MGGAC predicts that hexagonal NiCsF3 (spin-paired calculation) has a calculated band-gap energy of 0.0 eV. EAM (force field) gives Ni5Co (No. 65) (remark: without LO-TO splitting) a maximum zone-center phonon frequency (no LO-TO splitting) of 319 1/cm.